Task: estimate the a dielectric-dependent hybrid + SOC result for PbHfO3/CaHfO3 grown on KTaO3(001).
Answer: ΔE_v (PbHfO3 relative to CaHfO3) 1.09 eV, theoretical band gap of PbHfO3 3.05 eV and theoretical band gap of CaHfO3 6.70 eV

Q: What does HSE06 + SOC give for Al0.5625Ga0.4375N/GaN on GaN(10−10) (remark: this method failed a lab check: barrier for holes)?
A: The ΔE_v (Al0.5625Ga0.4375N relative to GaN) is -0.337 eV.